compound	system	theory	remark	first-neighbour distance of the Ru atom [Å]
additional ruthenium atom in the amorphous Si2N2O matrix	q = +2, ensemble mean over amorphous models, lowest-energy site in each	r2SCAN	this method missed its lab check; a learned potential made the glass; the guest binds to a flaw of the glass in some cells	2.08
additional ruthenium atom in the amorphous La2Si2O7 matrix	q = +1, ensemble mean over amorphous models, lowest-energy site in each	r2SCAN	this method missed its lab check; a learned potential made the glass	2.01